Relaxed structures from a DFT study of the reaction RuCl4* + B* → RuCl3* + BCl* on Ru(0001) precovered with 23.6 B per nm²

They can include metastable forms and reference structures, such as a clean host or a free molecule. Learned potentials proposed many of the starting structures, and made any amorphous part.

A slab (B24Ru64), relaxed in rev-vdW-DF2 with the first 32 atoms held:
88
Lattice="10.8425 0 0 -5.4212 9.3898 0 0 0 25" pbc="T T F"
Ru 0 1.565 6
Ru 2.711 1.565 6
Ru 5.421 1.565 6
Ru 8.132 1.565 6
Ru -1.355 3.912 6
Ru 1.355 3.912 6
Ru 4.066 3.912 6
Ru 6.777 3.912 6
Ru -2.711 6.26 6
Ru 0 6.26 6
Ru 2.711 6.26 6
Ru 5.421 6.26 6
Ru -4.066 8.607 6
Ru -1.355 8.607 6
Ru 1.355 8.607 6
Ru 4.066 8.607 6
Ru 1.355 0.783 8.138
Ru 4.066 0.783 8.138
Ru 6.777 0.783 8.138
Ru 9.487 0.783 8.138
Ru 0 3.13 8.138
Ru 2.711 3.13 8.138
Ru 5.421 3.13 8.138
Ru 8.132 3.13 8.138
Ru -1.355 5.477 8.138
Ru 1.355 5.477 8.138
Ru 4.066 5.477 8.138
Ru 6.777 5.477 8.138
Ru -2.711 7.825 8.138
Ru 0 7.825 8.138
Ru 2.711 7.825 8.138
Ru 5.421 7.825 8.138
Ru 2.676 1.557 10.244
Ru 5.395 1.594 10.219
Ru 8.141 1.563 10.233
Ru -1.357 3.882 10.25
Ru 6.804 3.881 10.226
Ru -0.02 6.293 10.234
Ru 2.728 6.283 10.234
Ru 5.411 6.263 10.231
Ru -1.353 8.593 10.243
Ru 0.021 1.561 10.252
Ru 1.375 3.924 10.261
Ru 4.066 3.918 10.303
Ru -2.681 6.264 10.259
Ru -4.045 8.618 10.269
Ru 1.379 8.574 10.272
Ru 4.038 8.592 10.293
Ru 4.072 0.783 12.339
Ru 6.724 0.777 12.271
Ru 1.333 5.518 12.312
Ru 6.772 5.455 12.333
Ru 9.539 0.735 12.38
Ru 1.284 0.806 12.45
Ru 0.039 3.139 12.36
Ru 5.404 3.119 12.442
Ru -1.336 5.522 12.388
Ru 5.412 7.81 12.424
Ru 8.1 3.101 12.532
Ru 4.113 5.436 12.514
Ru -0.026 7.859 12.488
Ru 2.664 3.243 12.56
Ru -2.696 7.785 12.582
Ru 2.716 7.884 12.783
B 8.089 1.412 13.715
B 2.692 1.662 13.84
B 2.635 6.084 13.827
B -1.274 3.81 13.851
B 6.854 6.842 13.886
B 5.47 0.143 14.121
B 4.085 2.618 14.148
B 6.556 4.197 14.083
B -1.316 6.84 14.124
B -4.228 8.512 14.124
B 7.066 0.021 14.236
B 2.519 0.066 14.24
B 5.561 5.739 14.16
B -1.359 8.543 14.18
B 4.92 4.133 14.323
B 3.298 4.422 14.314
B 0.139 4.479 14.303
B 1.701 4.682 14.288
B 8.698 0.04 14.406
B 8.102 4.413 14.363
B 4.373 8.299 14.377
B 3.992 0.884 14.628
B -1.337 5.275 14.707
B 5.586 7.329 14.787
